Crystal; Space group; Case; Method; Result
Cu2ScAlO4; C2/m; on the lattice of Cu2InAlO4; DFT (PBE); "nearest-neighbor distance averaged over all atoms 1.925 Å; average of the 6 shortest interatomic distances from the Sc site 2.144 Å"
SrS; No. 225; at the lattice parameters of SrSe; DFT (PBEsol); "nearest-neighbor distance averaged over all atoms 3.104 Å; average of the 6 shortest interatomic distances from the S site 3.104 Å"
Li2Ni3NbO8; No. 186; -4.5% (0001) biaxial strain, out-of-plane dimension fixed; DFT (PBE); "nearest-neighbor distance averaged over all atoms 1.834 Å; shortest Ni–X distance (X in the first shell) 1.843 Å; largest Ni–ligand distance in the first coordination shell 1.980 Å"
Pt3PdSi4; Pm; +1.2% shear strain between [001] and [100]; DFT (PBEsol); "nearest-neighbor distance averaged over all atoms 2.423 Å; shortest Si–X distance (X in the first shell) 2.404 Å; largest Si–ligand distance in the first coordination shell 2.848 Å"
Cu2NF; No. 115; +3.6% [110] uniaxial strain, lateral dimensions fixed; DFT (PBE); "nearest-neighbor distance averaged over all atoms 1.978 Å; shortest N–X distance (X in the first shell) 1.898 Å; largest N–ligand distance in the first coordination shell 1.898 Å"
InAl2P3; No. 156; under +2.4% shear between [0001] and [1-100]; DFT (PBE); "nearest-neighbor distance averaged over all atoms 2.407 Å; shortest In–X distance (X in the first shell) 2.505 Å; largest In–ligand distance in the first coordination shell 2.571 Å"
LiAg7; Fm-3m; +1.5% shear strain between [001] and [110]; DFT-LDA; "nearest-neighbor distance averaged over all atoms 2.800 Å; shortest Ag–X distance (X in the first shell) 2.800 Å; largest Ag–ligand distance in the first coordination shell 2.829 Å"
Na4AgAlSn2; C2/m; +2% uniaxial strain along [001], other dimensions held; DFT (PBEsol); "nearest-neighbor distance averaged over all atoms 2.960 Å; shortest Ag–X distance (X in the first shell) 2.764 Å; largest Ag–ligand distance in the first coordination shell 2.832 Å"
InGa2AlO6; No. 146; +1.5% (0001) biaxial strain, out-of-plane dimension fixed; DFT (PBE); "nearest-neighbor distance averaged over all atoms 1.970 Å; shortest Al–X distance (X in the first shell) 1.909 Å; largest Al–ligand distance in the first coordination shell 2.038 Å"
InAl2AsSb2; Cm; on the lattice of GaAl2AsSb2; DFT (PBEsol); "nearest-neighbor distance averaged over all atoms 2.513 Å; average of the 4 shortest interatomic distances from the In site 2.702 Å"
WTiSe3Te; -; 2D slab, both in-plane lattice constants changed by +1.5%; DFT (PBE); "nearest-neighbor distance averaged over all atoms 2.597 Å; out-of-plane distance between the outermost atoms 3.497 Å; shortest W–X distance (X in the first shell) 2.558 Å; largest W–ligand distance in the first coordination shell 2.755 Å"
In2SbBi; No. 99; +2.4% (110) biaxial strain, out-of-plane dimension fixed; PBE+D3(BJ); "nearest-neighbor distance averaged over all atoms 3.095 Å; shortest In–X distance (X in the first shell) 3.081 Å; largest In–ligand distance in the first coordination shell 3.928 Å"